DFT results

| Compound | Space group | System | Method | Remark | Result |
|---|---|---|---|---|---|
| zinc-blende cadmium(II) selenide | F-43m | C(Se), on 1 of 16 sublattice sites | HSE06 | doubtful | M_tot per cell 0.250 μB; maximum site-projected spin moment 0.099 μB |
| Mn3Co5Ni2 | P4/mmm | Ir(Co) (site 3 of 3), 20% Ir-doped | HSE06 | not the ground state | density of states N(E) averaged over approximately EF ± 0.4 eV 0.361 states/eV per atom; spin polarization near the Fermi level -16.69 % |
| NiAl5 | P4/mmm | - | r²SCAN | - | atomic volume 14.5 A^3/atom |
| orthorhombic palladium disulfide | - | ultrathin sheet, 1L nanosheet | r2SCAN+rVV10 | - | formation energy -0.29 eV/atom |